According to r2SCAN on r2SCAN+rVV10 geometries, a B atom (in BCl3HHfO2; bonded to 2 O, and to O of the surface) of the adsorbed product of the step B-O-H* + HfCl4 → B-O-HfCl3* + HCl (earlier: BCl3 binds at O-H and loses Cl as HCl, then H2O replaces the grafted group's Cl with OH, releasing HCl (twice)) on (101) surface of α-cristobalite SiO₂ with a single-silanol density of 4.9 nm⁻² (adsorbate coverage of 0.61 per nm²) (remark: the product may have lower forms) has an initial-state Bader charge of B (no core hole) of 2.37 e, a Q_Bader of B (final state, incl. core-hole charge) of 2.13 e and an adsorbate's uptake of Bader electrons in response to core ionisation (overstates the charge transfer) of 0.43.